First-principles data

compound, symmetry, functional, computed smallest direct gap [eV]
monoclinic InCdAgS3, "Cm, monoclinic", HISS+SOC, 1.801